{"formula": "reaction in water of the OH⁻ anion with the silicon nitride model compound SiF3-NHSiH3 to break the Si–N bond", "case": "1 M etchant, 3 more waters treated explicitly, associative channel", "xc": "r2SCAN-D4/SMD//B3LYP-D4", "remark": "this method missed its lab check; the change with temperature is unreliable; ωB97M-V's Si-N barriers are far below those from measured etch rates", "log10 of the Eyring rate constant per bond (s⁻¹) at 80 °C and 1 M etchant": 5.5}
{"formula": "the aqueous cleavage of the B-O bond of [BF2(OH)-OH]⁻ by HF", "case": "3 further explicit waters, etchant at 1 mol/L, dissociative path", "xc": "DLPNO-CCSD(T)/CBS//B3LYP-D4 plus ωB97M-V/SMD solvation", "remark": "this method missed its lab check; the change with temperature is unreliable; rough, as its top isn't a saddle", "log10 of the Eyring rate constant per bond (s⁻¹) at 80 °C and 1 M etchant": 2.5}
{"formula": "Si-H bond cleavage in Si(GeH3)2F-H (SiGe cluster model) by aqueous OH⁻", "case": "1 M etchant, 3 more waters treated explicitly, associative channel", "xc": "r2SCAN-D4/SMD//B3LYP-D4", "remark": "this method missed its lab check; the change with temperature is unreliable", "log10 of the Eyring rate constant per bond (s⁻¹) at 80 °C and 1 M etchant": 5.9}
{"formula": "aqueous reaction of water with the SiGe model cluster SiH(SiH3)2-GeH3 that breaks the Si–Ge bond", "case": "model with 3 extra explicit waters, reacting directly in pure water without forming an adduct", "xc": "ωB97M-V/C-PCM//B3LYP-D4", "remark": "this method missed its lab check; the change with temperature is unreliable; ωB97M-V's barriers for Ge and SiGe are far above those from measured etch rates", "log10 of the reaction rate per bond in 1/s from the Eyring equation for pure water at 80 °C": -9.5, "log10 of the reaction rate per bond in 1/s from the Eyring equation for pure water at 160 °C": -6.8}
{"formula": "aqueous cleavage of the Si-Si bond of SiH(OSiH3)(SiH3)-SiH3 (a cluster model of silicon's native oxide) by F⁻", "case": "1 M etchant, 3 more waters treated explicitly, associative channel", "xc": "r2SCAN-D4/SMD//B3LYP-D4", "remark": "this method missed its lab check; the change with temperature is unreliable; B3LYP-D4 and ωB97M-V disagree, so the saddle may be misplaced", "log10 of the Eyring rate constant per bond (s⁻¹) at 80 °C and 1 M etchant": 1.1}
{"formula": "wet-etch step in which HF in water breaks the Si-O bond of the SiO2 cluster model Si(OH)3-OSiH3", "case": "1 M etchant, 2 more waters treated explicitly, associative channel", "xc": "DLPNO-CCSD(T)/CBS//B3LYP-D4 plus ωB97M-V/SMD solvation", "remark": "this method missed its lab check; the change with temperature is unreliable", "log10 of the Eyring rate constant per bond (s⁻¹) at 80 °C and 1 M etchant": 0.5}
{"formula": "water-induced Si–Si bond scission in the Si(SiH3)2(OH)-SiH3 cluster model of silicon in aqueous solution", "case": "in neat water with 4 additional explicit waters, associative route", "xc": "ωB97M-V/C-PCM//B3LYP-D4", "remark": "this method missed its lab check; the change with temperature is unreliable", "log10 of the reaction rate per bond in 1/s from the Eyring equation for pure water at 80 °C": -5.4, "log10 of the reaction rate per bond in 1/s from the Eyring equation for pure water at 160 °C": -3.7}
{"formula": "F⁻-induced Si–C bond rupture in SiF3-CH(SiH3)2 (a molecular model of SiC or SiCO) in aqueous media", "case": "1 M etchant, 3 more waters treated explicitly, associative channel", "xc": "PBE0-D3(BJ)/SMD//B3LYP-D4", "remark": "this method missed its lab check; the change with temperature is unreliable", "log10 of the Eyring rate constant per bond (s⁻¹) at 80 °C and 1 M etchant": -4.1}
{"formula": "Si–H bond oxidation in SiF3-H by aqueous HO2⁻", "case": "3 extra explicit H2O, [etchant] = 1 M, multistep oxidation pathway", "xc": "PBE0-D3(BJ)/SMD//B3LYP-D4", "remark": "this method missed its lab check; the change with temperature is unreliable", "log10 of the Eyring rate constant per bond (s⁻¹) at 80 °C and 1 M etchant": 3.5}
{"formula": "the aqueous cleavage of the Si-C bond of SiF3-CH3 (a cluster model of a low-k organosilicate) by HF2⁻", "case": "3 further explicit waters, etchant at 1 mol/L, associative path", "xc": "PBE0-D3(BJ)/SMD//B3LYP-D4", "remark": "this method missed its lab check; the change with temperature is unreliable", "log10 of the Eyring rate constant per bond (s⁻¹) at 80 °C and 1 M etchant": -6.0}
{"formula": "aqueous-phase oxidation of Ga(OH)2(H2O)-NH2 (a model cluster for GaN) with H2O2 at the Ga-N bond", "case": "3 extra explicit H2O, [etchant] = 1 M, multistep oxidation pathway", "xc": "LC-ωPBE-D3(BJ)/SMD//B3LYP-D4", "remark": "this method missed its lab check; the change with temperature is unreliable; the metal has fewer neighbors than in many solids, so may react far more easily than its film; the metal may hold too few waters; ωB97M-V's barriers on metals are below measured ones", "log10 of the Eyring rate constant per bond (s⁻¹) at 80 °C and 1 M etchant": -16.6}
{"formula": "H3PO4-assisted hydrolysis of the Si–N bond in the silicon nitride cluster model Si(NH2)2(OH)-NH2 in aqueous solution", "case": "1 M etchant, 3 more waters treated explicitly, associative channel", "xc": "ωB97M-V/C-PCM//B3LYP-D4", "remark": "this method missed its lab check; the change with temperature is unreliable; ωB97M-V's Si-N barriers are far below those from measured etch rates", "log10 of the Eyring rate constant per bond (s⁻¹) at 80 °C and 1 M etchant": 9.4, "log10 of the Eyring rate constant per bond (s⁻¹) at 160 °C and 1 M etchant": 8.2}
{"formula": "the aqueous cleavage of the Si-N bond of Si(NHSiH3)2(NH2)-NHSiH3 (a cluster model of silicon nitride) by water", "case": "3 further explicit waters, in pure water, associative path", "xc": "r2SCAN-D4/SMD//B3LYP-D4", "remark": "this method missed its lab check; the change with temperature is unreliable; ωB97M-V's Si-N barriers are far below those from measured etch rates", "log10 of the reaction rate per bond in 1/s from the Eyring equation for pure water at 80 °C": 0.4, "log10 of the reaction rate per bond in 1/s from the Eyring equation for pure water at 160 °C": 1.0}
{"formula": "the aqueous cleavage of the Ge-Si bond of Ge(OSiH3)2(SiH3)-SiH3 (a cluster model of SiGe under its native oxide) by F⁻", "case": "3 further explicit waters, etchant at 1 mol/L, associative path", "xc": "LC-ωPBE-D3(BJ)/SMD//B3LYP-D4", "remark": "this method missed its lab check; the change with temperature is unreliable; B3LYP-D4 and ωB97M-V disagree, so the saddle may be misplaced; ωB97M-V's barriers for Ge and SiGe are far above those from measured etch rates", "log10 of the Eyring rate constant per bond (s⁻¹) at 80 °C and 1 M etchant": -11.2}
{"formula": "aqueous oxidation of the Si-H bond of SiH(SiH3)2-H (a cluster model of silicon) by H2O2 with F⁻", "case": "stepwise oxidation by 1 molar preassociated etchant with 3 added explicit waters", "xc": "r2SCAN-D4/SMD//B3LYP-D4", "remark": "this method missed its lab check; the change with temperature is unreliable", "log10 of the Eyring rate constant per bond (s⁻¹) at 80 °C and 1 M preassociated etchant": -0.3}
{"formula": "aqueous-phase reaction of HF2⁻ with GeH(OH)2-GeH3 (Ge cluster model) that breaks the Ge-Ge bond", "case": "1 M etchant, 3 more waters treated explicitly, associative channel", "xc": "LC-ωPBE-D3(BJ)/SMD//B3LYP-D4", "remark": "this method missed its lab check; the change with temperature is unreliable; ωB97M-V's barriers for Ge and SiGe are far above those from measured etch rates", "log10 of the Eyring rate constant per bond (s⁻¹) at 80 °C and 1 M etchant": -9.8}
{"formula": "Si-H bond cleavage in Si(GeH3)F2-H (SiGe cluster model) by aqueous HF2⁻", "case": "1 M etchant, 3 more waters treated explicitly, associative channel", "xc": "r2SCAN-D4/SMD//B3LYP-D4", "remark": "this method missed its lab check; the change with temperature is unreliable", "log10 of the Eyring rate constant per bond (s⁻¹) at 80 °C and 1 M etchant": 7.8}
{"formula": "reaction in water of the OH⁻ anion with the silicon nitride model compound Si(OH)3-NH2 to break the Si–N bond", "case": "1 further explicit water, etchant at 1 mol/L, associative path", "xc": "DLPNO-CCSD(T)/CBS//B3LYP-D4 plus ωB97M-V/SMD solvation", "remark": "this method missed its lab check; the change with temperature is unreliable; with so few waters the separated reactants lie too high, so the etchant seems too reactive; ωB97M-V's Si-N barriers are far below those from measured etch rates", "log10 of the Eyring rate constant per bond (s⁻¹) at 80 °C and 1 M etchant": 5.3}
{"formula": "germanium-silicon bond oxidation by an aqueous etchant of H2O2 plus HCl in the GeH2(SiH3)-SiH3 cluster used to model SiGe", "case": "extra explicit H2O: 3, etchant: 1 M and preassociated, oxidation: single-step", "xc": "LC-ωPBE-D3(BJ)/SMD//B3LYP-D4", "remark": "this method missed its lab check; the change with temperature is unreliable; ωB97M-V's barriers for Ge and SiGe are far above those from measured etch rates", "log10 of the Eyring rate constant per bond (s⁻¹) at 80 °C and 1 M preassociated etchant": -12.7}
{"formula": "the aqueous cleavage of the Al-O bond of Al(OH)2(H2O)-OAl(OH)2(H2O) (a cluster model of Al2O3) by water", "case": "3 further explicit waters, in pure water, hydrolysis", "xc": "PBE0-D3(BJ)/SMD//B3LYP-D4", "remark": "this method missed its lab check; the change with temperature is unreliable; the metal has fewer neighbors than in many solids, so may react far more easily than its film; the metal may hold too few waters; ωB97M-V's barriers on metals are below measured ones; forms with a further bridge, which can be much lower, were left out", "log10 of the reaction rate per bond in 1/s from the Eyring equation for pure water at 80 °C": 8.3, "log10 of the reaction rate per bond in 1/s from the Eyring equation for pure water at 160 °C": 7.4}
{"formula": "reaction of the HF2⁻ anion with GeH(SiH3)(OH)–SiH3 (model compound for SiGe) that cleaves the Ge–Si linkage in water", "case": "explicit solvation by 3 extra waters, 1 molar etchant, direct channel, not via an adduct", "xc": "LC-ωPBE-D3(BJ)/SMD//B3LYP-D4", "remark": "this method missed its lab check; the change with temperature is unreliable; ωB97M-V's barriers for Ge and SiGe are far above those from measured etch rates", "log10 of the Eyring rate constant per bond (s⁻¹) at 80 °C and 1 M etchant": -11.5}
{"formula": "Si–Si bond oxidation by H2O2 in water (SiH2(OH)-Si(SiH3)(GeH3)2 cluster model of SiGe)", "case": "3 extra explicit H2O, [etchant] = 1 M, multistep oxidation pathway", "xc": "ωB97M-V/C-PCM//B3LYP-D4", "remark": "this method missed its lab check; the change with temperature is unreliable", "log10 of the Eyring rate constant per bond (s⁻¹) at 80 °C and 1 M etchant": -2.3}
{"formula": "hydrolysis of Si(NHSiH3)2(OH)-OSiH3 (a SiON cluster model) at the Si-O bond by liquid water", "case": "in neat water with 3 additional explicit waters, associative route", "xc": "r2SCAN-D4/SMD//B3LYP-D4", "remark": "this method missed its lab check; the change with temperature is unreliable", "log10 of the reaction rate per bond in 1/s from the Eyring equation for pure water at 80 °C": 0.4, "log10 of the reaction rate per bond in 1/s from the Eyring equation for pure water at 160 °C": 0.8}
{"formula": "hydrolytic cleavage of the silicon–nitrogen bond of the SiCN model compound Si(CH3)(OH)2-NHSiH3 by H3O⁺ in aqueous acid", "case": "1 M etchant, 3 more waters treated explicitly, associative channel", "xc": "r2SCAN-D4/SMD//B3LYP-D4", "remark": "this method missed its lab check; the change with temperature is unreliable; ωB97M-V's Si-N barriers are far below those from measured etch rates", "log10 of the Eyring rate constant per bond (s⁻¹) at 80 °C and 1 M etchant": 5.0, "log10 of the Eyring rate constant per bond (s⁻¹) at 160 °C and 1 M etchant": 4.5}